Calculated properties

crystal & system & functional & remark & quadrupole coupling C_Q of ¹⁷O [MHz] & field-gradient asymmetry η \\
\hline
amorphous InGaZnO$_{4}$ quenched at 270 K/ps & O atom (bonded to 3 In at 2.06 to 2.13 Å), pristine, quenched model 2 & r²SCAN & such values missed their lab check; a learned potential made the glass & 3.54 & 0.47 \\